| formula | space group | case | theory | remark | result |
|---|---|---|---|---|---|
| trigonal titanium carbide Ti<sub>3</sub>C<sub>2</sub> | P-3m1, no. 164 | - | DFT-PBEsol | - | density of states within about 0.2 eV of the Fermi level 0.625 states/eV per atom; Drude plasma energy (mean over directions) 3.110 eV; Drude plasma energy (in the basal plane) 3.423 eV; Drude plasma energy (along c) 2.363 eV; resistivity times mean free path, ρλ (mean over directions) 15.94 10⁻¹⁶ Ω m²; resistivity times mean free path, ρλ (in the basal plane) 13.01 10⁻¹⁶ Ω m² |
| tetragonal ZnZr intermetallic | P4/nmm, no. 129 | - | DFT-HSE06 | - | density of states within about 0.2 eV of the Fermi level 0.522 states/eV per atom; mean Fermi velocity 4.768 10⁵ m/s |
| tetragonal LaZnGe<sub>2</sub>Si | I4mm, no. 107 | - | DFT-r2SCAN | - | density of states within about 0.2 eV of the Fermi level 0.316 states/eV per atom; Drude plasma energy (mean over directions) 5.937 eV; Drude plasma energy (in the basal plane) 7.094 eV; Drude plasma energy (along c) 2.258 eV; resistivity times mean free path, ρλ (mean over directions) 13.69 10⁻¹⁶ Ω m²; resistivity times mean free path, ρλ (in the basal plane) 9.793 10⁻¹⁶ Ω m² |
| tetragonal AgAu<sub>5</sub>Ga<sub>2</sub> intermetallic | I4/mmm, no. 139 | - | HISS | doubtful: it relaxed to a cell whose proportions differ from the given one's by over 8% | density of states within about 0.2 eV of the Fermi level 0.264 states/eV per atom |
| tetragonal CaZn<sub>2</sub>Ga<sub>4</sub> intermetallic | I4/mmm, no. 139 | - | r2SCAN+SOC | - | density of states within about 0.2 eV of the Fermi level 0.273 states/eV per atom |
| La2Ge2Se | R-3m | +0.75% shear strain between [0001] and [11-20] | r2SCAN+SOC | - | density of states within about 0.2 eV of the Fermi level 0.349 states/eV per atom |
| trigonal ordered Ge<sub>0.5</sub>Sn<sub>0.5</sub>S<sub>1.5</sub>Te<sub>0.5</sub> | P3m1, no. 156 | under biaxial strain of -1.5% in the (0001) plane | DFT (LDA) | - | density of states within about 0.2 eV of the Fermi level 0.370 states/eV per atom; mean in-plane stress, positive in tension -1.341 GPa |
| rhombohedral Ba<sub>2</sub>Pt<sub>3</sub> intermetallic | R-3m, no. 166 | - | BEEF-vdW | - | density of states within about 0.2 eV of the Fermi level 0.458 states/eV per atom |
| trigonal Sb<sub>3</sub>GaN<sub>4</sub> | P3m1, no. 156 | - | DFT (LDA) | - | density of states within about 0.2 eV of the Fermi level 0.337 states/eV per atom |
| tetragonal calcium silver magnesium silicide CaAgMgSi<sub>2</sub> | I-4m2, no. 119 | - | DFT-HSE06 | - | density of states within about 0.2 eV of the Fermi level 0.160 states/eV per atom; shear modulus (Hill average) 46.55 GPa; Young's modulus (Hill average) 113.3 GPa; elastic constant C11 120.3 GPa; elastic constant C12 33.86 GPa; elastic constant C13 36.99 GPa |
| tetragonal barium gold silicide BaAu<sub>3</sub>Si | I4mm, no. 107 | - | DFT-PBEsol | - | density of states within about 0.2 eV of the Fermi level 0.400 states/eV per atom; Drude plasma energy (mean over directions) 4.077 eV; Drude plasma energy (in the basal plane) 4.030 eV; Drude plasma energy (along c) 4.170 eV; resistivity times mean free path, ρλ (mean over directions) 18.20 10⁻¹⁶ Ω m²; resistivity times mean free path, ρλ (in the basal plane) 18.02 10⁻¹⁶ Ω m² |
| RhCu | P4/nmm | - | DFT-PBEsol | - | density of states within about 0.2 eV of the Fermi level 1.008 states/eV per atom; mean Fermi velocity 2.906 10⁵ m/s; Drude plasma energy (mean over directions) 4.889 eV; Drude plasma energy (in the basal plane) 4.989 eV; Drude plasma energy (along c) 4.683 eV; resistivity times mean free path, ρλ (mean over directions) 8.267 10⁻¹⁶ Ω m² |
| orthorhombic Ti<sub>3</sub>Ir<sub>2</sub>NiZnAl<sub>2</sub> | Amm2, no. 38 | - | MS-B86bl | - | density of states within about 0.2 eV of the Fermi level 0.577 states/eV per atom |
| tetragonal Au<sub>2</sub>CuSiTe<sub>4</sub> | I-4, no. 82 | - | TASK | - | density of states within about 0.2 eV of the Fermi level 0.515 states/eV per atom |
| cubic Mg<sub>2</sub>NiAg intermetallic | Fm-3m, no. 225 | - | DFT-PBEsol | - | density of states within about 0.2 eV of the Fermi level 0.429 states/eV per atom; mean Fermi velocity 7.931 10⁵ m/s; shear modulus (Hill average) 31.83 GPa; Young's modulus (Hill average) 84.77 GPa; elastic constant C11 99.74 GPa; elastic constant C12 75.83 GPa |
| cubic barium iridium platinum oxide Ba<sub>2</sub>IrPtO<sub>6</sub> | Fm-3m, no. 225 | - | PBEsol+U | not the ground state | density of states within about 0.2 eV of the Fermi level 1.234 states/eV per atom |
| orthorhombic hafnium niobium carbide HfNb<sub>2</sub>C<sub>2</sub> | Immm, no. 71 | - | DFT-PBEsol | - | density of states within about 0.2 eV of the Fermi level 0.306 states/eV per atom; shear modulus (Hill average) 137.9 GPa; Young's modulus (Hill average) 341.4 GPa; Poisson's ratio (Hill average) 0.238; longitudinal speed of sound in a polycrystal 6.505 km/s; transverse speed of sound in a polycrystal 3.813 km/s |
| tetragonal lanthanum manganese zinc nitride La<sub>6</sub>MnZnN<sub>2</sub> | I4/mmm, no. 139 | under biaxial strain of -2.4% in the (110) plane | vdW-DF2 | - | density of states within about 0.2 eV of the Fermi level 0.945 states/eV per atom; spin polarisation near the Fermi level -6.58 %; largest spin moment on one atom 3.592 μB |
| tetragonal WRh intermetallic | P4/nmm, no. 129 | - | MS1 | - | density of states within about 0.2 eV of the Fermi level 0.811 states/eV per atom |
| monoclinic Pt<sub>2</sub>AgAu intermetallic | P2/m, no. 10 | - | DFT-r2SCAN | - | density of states within about 0.2 eV of the Fermi level 0.442 states/eV per atom; mean Fermi velocity 6.928 10⁵ m/s |
| ReGe | P213 | - | r2SCAN+SOC | - | density of states within about 0.2 eV of the Fermi level 0.713 states/eV per atom |
| rhombohedral SrAu<sub>2</sub>Cd intermetallic | R-3m, no. 166 | lattice fixed to that of SrAu<sub>2</sub>In | DFT-HSE06 | - | density of states within about 0.2 eV of the Fermi level 0.379 states/eV per atom; mean Fermi velocity 9.580 10⁵ m/s |
| tetragonal NbMo<sub>2</sub> intermetallic | P4/mmm, no. 123 | - | DFT-PBEsol | doubtful | density of states within about 0.2 eV of the Fermi level 0.505 states/eV per atom |
| orthorhombic nickel germanide Ni<sub>2</sub>Ge | Pmmn, no. 59 | - | AM05 | - | density of states within about 0.2 eV of the Fermi level 0.459 states/eV per atom |
| monoclinic Co<sub>2</sub>NiAl<sub>3</sub> intermetallic | C2/m, no. 12 | under biaxial strain of -3% in the (001) plane | DFT-r2SCAN | - | density of states within about 0.2 eV of the Fermi level 0.384 states/eV per atom; energy relative to the unstrained cell 19.62 meV/atom; mean in-plane stress, positive in tension -9.184 GPa |
| rhombohedral sodium copper phosphide NaCu<sub>4</sub>P<sub>3</sub> | R-3m, no. 166 | - | HSE03 | - | density of states within about 0.2 eV of the Fermi level 0.368 states/eV per atom |
| tetragonal TiMo<sub>3</sub> intermetallic | P4/mmm, no. 123 | - | DFT-r2SCAN | - | density of states within about 0.2 eV of the Fermi level 0.792 states/eV per atom; mean Fermi velocity 5.506 10⁵ m/s; shear modulus (Hill average) 73.85 GPa; Young's modulus (Hill average) 200.2 GPa; elastic constant C11 318.6 GPa; elastic constant C12 220.5 GPa |
| rhombohedral V<sub>3</sub>Mo<sub>3</sub>Ni<sub>2</sub> intermetallic | R32, no. 155 | - | DFT (LDA) | - | density of states within about 0.2 eV of the Fermi level 1.538 states/eV per atom; largest spin moment on one atom 0.001 μB |
| cubic Nb<sub>2</sub>CrCu intermetallic | Fm-3m, no. 225 | - | DFT-r2SCAN | - | density of states within about 0.2 eV of the Fermi level 0.793 states/eV per atom; shear modulus (Hill average) 41.91 GPa; Young's modulus (Hill average) 117.5 GPa; elastic constant C11 248.5 GPa; elastic constant C12 174.2 GPa; elastic constant C44 45.42 GPa |
| tetragonal InCuAsO<sub>4</sub> | I-4, no. 82 | lattice fixed to that of AgCuAsO<sub>4</sub> | PBEsol+U | - | density of states within about 0.2 eV of the Fermi level 0.239 states/eV per atom |
| V4CrMn | P4/mmm | - | DFT-HSE06 | - | density of states within about 0.2 eV of the Fermi level 0.548 states/eV per atom |
| RhNiCuAl3 | Amm2 | - | HSEsol | - | density of states within about 0.2 eV of the Fermi level 0.256 states/eV per atom |